[r2SCAN+D3(BJ)-ATM] MgZn3Si4O12 (C2) (remark: doubtful: it includes the strain energy of another functional's geometry): energy relative to the composition-weighted average of ZnSiO₃ and MgSiO₃ in their Ibam forms = -1.979 meV/atom